Q: What does r²SCAN give for the (100) surface of Co2PtNi3Al6 [P2/m] (12.2 Å film)?
A: The mean NN distance is 2.471 angstrom, the vertical distance between the film's topmost and bottommost nuclei is 10.56 angstrom and the shortest interatomic contact is 2.420 angstrom.

Task: estimate the HSE06 result for TiMo3 (100) [Cmmm, #65] (9.4 Å thick film) (remark: doubtful: it includes the strain energy of another functional's geometry).
Answer: specific surface energy 3.27 J m⁻²

Task: estimate the PBEsol result for Pd8GaTe2 (001) [P-1, #2] (12.7 Å thick film) (remark: doubtful: the cells may differ in a second way, such as a distortion that only some of them made, so their differences needn't come from the stated change).
Answer: E_vac − EF 4.66 eV

Task: estimate the LDA result for V3Mo2Rh (101) [P4/mmm, #123] (5.7 Å thick film) (remark: doubtful: it includes the strain energy of another functional's geometry).
Answer: specific surface energy 3.41 J m⁻²

Task: estimate the PBEsol result for Al substituting for Fe (site 2 of 3) in ScFe3 [R-3m] (11.1% Al).
Answer: electronic density of states near the Fermi level (within about 0.4 eV) 1.003 states/eV per atom, spin polarization near the Fermi level -3.91 %, total spin magnetic moment of the cell 10.21 μ_B and largest on-site spin moment 1.600 μ_B

Task: estimate the rev-vdW-DF2 result for Fe at the Pt position (next to 3 Ca, 3 In, 1 La and 4 Pt) in CaLaPt4In2 [P-6m2, #187] (1 out of 16).
Answer: electronic density of states near the Fermi level (within about 0.4 eV) 0.518 states/eV per atom, spin polarization near the Fermi level -15.96 % and largest on-site spin moment 2.590 μ_B

Task: estimate the HSE06 result for the (100) surface of Cu2HfS2Se [C2/m] (9.2 Å film).
Answer: calculated minimum direct band gap 2.008 eV

Task: estimate the DD-r²SCANH result for SrInGaS4 [I222].
Answer: calculated electronic band gap 4.35 eV

Task: estimate the HISS result for a neutral H interstitial defect in RbLi2InCl6 [R-3, #148] (30-atom supercell).
Answer: calculated widest DOS gap near the Fermi level EF 3.073 eV, calculated HOMO-LUMO gap 1.785 eV, total spin magnetic moment of the cell 1 μ_B and largest on-site spin moment 0.338 μ_B

Q: What does B3PW91 give for Al substituting for Zn (4-fold site) in Zn3Ga2Si3N8 [Cmm2] (1 in 6) (remark: doubtful)?
A: The total spin magnetic moment of the cell is 0.000 μ_B and the largest on-site spin moment is 0.000 μ_B.

Q: What does PBEsol give for Ta6Ru5Rh [C2/m, #12]?
A: The Debye temperature (elastic) is 337.2 K.

Task: estimate the PBEsol result for Ta2TiNb3Mo10 [Amm2, #38].
Answer: longitudinal sound velocity vl (polycrystalline) 5.889 km/s, transverse elastic wave velocity in the polycrystal 3.014 km/s and Debye temperature (elastic) 399.4 K

Q: What does PBEsol give for I at the Se position in RbCrSe2 [P-3m1, #164] (1 out of 18)?
A: The total spin magnetic moment of the cell is 28 μ_B and the largest on-site spin moment is 3.044 μ_B.

Q: What does HSEsol give for Sr at the Ca position in Ca2RhPt3Si4 [C222, #21] (1 out of 6)?
A: The electronic density of states near the Fermi level (within about 0.4 eV) is 0.282 states/eV per atom.

Q: What does HSE06+D3(BJ) give for Pt at the Ta position (site 1 of 2) in 6R-tantalum diselenide [R3m, #160] (1 out of 8) (remark: doubtful: it includes the strain energy of another functional's geometry)?
A: The substitution energy E_sub is 2.13 eV.

Task: estimate the HSE06 result for β-nickel(II) pyrophosphate (remark: not the ground state).
Answer: cell length a 6.435 angstrom, b-axis length 8.268 angstrom, c lattice constant 4.476 angstrom, ρ 4.170 g/cm³, mean NN distance 1.618 angstrom and conventional-cell β 103.0 deg
Experimentally, Ni2P2O7 (C2/m) has a density of 4.1698 g/cm³ (β, single crystal, 853 K, X-ray density, high-temperature Weissenberg X-ray).

Q: What does r²SCAN50 give for Sr6Co2C6P5N [Pm]?
A: The calculated electronic band gap is 2.41 eV.

Task: estimate the r²SCAN+rVV10 result for a neutral Mn-on-Rh antisite in TiMnRh2 [P4/mmm, #123] (32-atom supercell, referenced to the pure elements) (remark: doubtful: it includes the strain energy of another functional's geometry).
Answer: formation energy 1.66 eV

Task: estimate the PBEsol result for TiCrAlC [P-6m2, #187].
Answer: softest optical mode frequency at q = 0 (negative if unstable) 100.9 1/cm

Q: What does BLYP give for Bi at the Si position in silicon pyrophosphate [P21/c, #14] (1 out of 4) (remark: doubtful: it includes the strain energy of another functional's geometry)?
A: The substitution energy E_sub is 6.83 eV.

Task: estimate the GAM result for a (100) film of BaRh2GeP (about 8 Å thick).
Answer: calculated electronic band gap 0.00 eV

Task: estimate the HSEsol result for the (001) surface of WCo8 [I4/mmm] (5.2 Å film).
Answer: E_vac − EF 4.37 eV

Task: estimate the optB88-vdW result for Sr3Au2Sn2 [C2/m, #12].
Answer: electronic density of states near the Fermi level (within about 0.2 eV) 0.457 states/eV per atom

Q: What does r²SCAN+rVV10 give for Rh8Al7Sb [Fd-3m, #227] (far configuration)?
A: The electronic density of states near the Fermi level (within about 0.4 eV) is 0.522 states/eV per atom.

Q: What does r²SCAN give for the (110) surface of CrRuIrGa [F-43m] (6.3 Å film) (remark: not the ground state; doubtful)?
A: The electronic density of states near the Fermi level (within about 0.2 eV) is 0.651 states/eV per atom, the spin polarization near the Fermi level is 29.60 % and the largest on-site spin moment is 2.975 μ_B.

Q: What does HSE06 give for As substituting for P in Sr3MgP [Pm-3m] (1 in 8)?
A: The substitution energy E_sub is 0.01 eV.

Q: What does PBEsol give for Ta2TiO6 [P42/mnm]?
A: The electronic density of states near the Fermi level (within about 0.4 eV) is 0.519 states/eV per atom, the spin polarization near the Fermi level is 13.20 % and the largest on-site spin moment is 0.390 μ_B.

Q: What does r²SCAN give for Cs at the Na position in double perovskite NaMgLaTeO6 (1 out of 4)?
A: The substitution energy E_sub is 1.19 eV.

Task: estimate the HISS result for CdHgSSe (100) [Pmn21, #31] (4.2 Å thick film).
Answer: conduction band minimum below the vacuum level 3.63 eV

Q: What does SCAN+rVV10 give for Mg6S5Se [C2/m, #12]?
A: The E_form is -1.68 eV/atom.

Q: What does SOGGA give for Ag at the Cu position in copper(I) hexafluoroantimonate [P-31c, #163] (1 out of 6)?
A: The electronic density of states near the Fermi level (within about 0.4 eV) is 0.532 states/eV per atom.

Task: estimate the PET-OMAD-S (machine-learned potential) result for Sc2SiSe (001) [Cmcm, #63] (7.4 Å thick film).
Answer: specific surface energy 1.30 J m⁻²